Calculated properties

crystal; functional; remark; log10 of the high-pressure rate constant in s⁻¹ (200 °C); log10 of the high-pressure rate constant in s⁻¹ (300 °C); log10 of the high-pressure rate constant in s⁻¹ (400 °C)
gas-phase reaction Hf(NHiPr)(NMe2)3 → Hf(NH2)(NMe2)3 + propene; transition-state theory on PBE0-D3(BJ); not checked against measurements; -17.8; -12.4; -8.6
the gas-phase reaction ZnCl(NHEt) → ZnHCl + HN=CHMe; transition-state theory on CCSD(T)//PBE0-D3(BJ); not checked against measurements; -6.2; -2.8; -0.5
gas-phase reaction HfCl3(NiPr2) → HfHCl3 + iPrN=CMe2; transition-state theory on ωB97M(2)//PBE0-D3(BJ); "not checked against measurements; the saddle lies below the separated products"; -5.8; -2.4; 0.0
gas-phase reaction ZnH(OtBu) → ZnH(OH) + Me2C=CH2; transition-state theory on ωB97M-V//PBE0-D3(BJ); not checked against measurements; -14.1; -9.1; -5.7
gas-phase reaction Si(iBu)Cl3 → SiHCl3 + Me2C=CH2; transition-state theory on r²SCAN-D4//PBE0-D3(BJ); not checked against measurements; -17.0; -11.8; -8.1
the gas-phase reaction SnCl3(NEt2) → SnHCl3 + EtN=CHMe; transition-state theory on PBE0-D3(BJ); not checked against measurements; -10.8; -6.6; -3.6
gas-phase reaction SiMe3(NEtMe) → SiMe3(NHMe) + C2H4; transition-state theory on r²SCAN-D4//PBE0-D3(BJ); not checked against measurements; -16.3; -11.2; -7.5
gas-phase reaction GaH2(OMe) → GaH + MeOH; transition-state theory on r²SCAN-D4//PBE0-D3(BJ); not checked against measurements; -10.4; -6.1; -3.1
gas-phase reaction Zr(NMe2)4 → ZrH(NMe2)3 + MeN=CH2; transition-state theory on ωB97M-V//PBE0-D3(BJ); "not checked against measurements; the saddle lies below the separated products"; -5.7; -2.4; -0.1
gas-phase reaction TeH(SMe) → Te + MeSH; transition-state theory on PBE0-D3(BJ); "not checked against measurements; the saddle lies below the separated products; spin-orbit coupling is treated only roughly; the products need a change of spin"; -0.3; 2.1; 3.7
gas-phase reaction InMe2(NHiPr) → InHMe2 + HN=CMe2; transition-state theory on ωB97M-V//PBE0-D3(BJ); not checked against measurements; -0.7; 1.7; 3.5
gas-phase reaction GaMe2(OEt) → GaMe2(OH) + C2H4; transition-state theory on CCSD(T)//PBE0-D3(BJ); not checked against measurements; -15.7; -10.6; -6.9
gas-phase reaction Be(NEt2)2 → Be(NHEt)(NEt2) + C2H4; transition-state theory on ωB97M-V//PBE0-D3(BJ); not checked against measurements; -18.5; -12.9; -8.9
gas-phase reaction TeHMe → Te + CH4; transition-state theory on CCSD(T)//PBE0-D3(BJ); "not checked against measurements; the products need a change of spin"; -5.6; -2.3; 0.0
the gas-phase reaction Li(OMe) → LiH + HCHO; transition-state theory on ωB97M-V//PBE0-D3(BJ); "not checked against measurements; the saddle lies below the separated products"; -7.4; -3.1; -0.1
gas-phase reaction Al(OMe)3 → AlH(OMe)2 + HCHO; transition-state theory on CCSD(T)//PBE0-D3(BJ); "not checked against measurements; the saddle lies below the separated products"; -8.8; -4.9; -2.1
gas-phase reaction TeHCl → Te + HCl; transition-state theory on ωB97M-V//PBE0-D3(BJ); "not checked against measurements; spin-contaminated; the products need a change of spin"; -5.0; -1.8; 0.4
gas-phase reaction TiCpH(NMe2)2 → TiCp(NMe2) + HNMe2; transition-state theory on ωB97M(2)//PBE0-D3(BJ); "not checked against measurements; the saddle lies below the separated products; the program warned about an electronic state; the products need a change of spin"; -5.5; -2.2; 0.1
gas-phase reaction Ti(OiPr)4 → TiH(OiPr)3 + Me2CO; transition-state theory on ωB97M(2)//PBE0-D3(BJ); "not checked against measurements; the saddle lies below the separated products"; -7.8; -4.0; -1.3
gas-phase reaction Y(iPr)3 → YH(iPr)2 + propene; transition-state theory on ωB97M(2)//PBE0-D3(BJ); "not checked against measurements; the saddle lies below the separated products"; 5.6; 6.8; 7.7
gas-phase reaction ZnMe(NiPr2) → ZnMe(NHiPr) + propene; transition-state theory on ωB97M(2)//PBE0-D3(BJ); not checked against measurements; -15.9; -10.8; -7.2
gas-phase reaction BiH2(SMe) → BiH + MeSH; transition-state theory on PBE0-D3(BJ); "not checked against measurements; the products need a change of spin"; 1.0; 3.2; 4.7
gas-phase reaction GeH3Et → GeH2 + C2H6; transition-state theory on CCSD(T)//PBE0-D3(BJ); not checked against measurements; -12.9; -8.2; -5.0
gas-phase reaction WHBr4 → WBr3 + HBr; transition-state theory on ωB97M-V//PBE0-D3(BJ); "not checked against measurements; unsure, as CCSD(T) disagrees; spin-contaminated; the products need a change of spin"; -4.3; -1.1; 1.2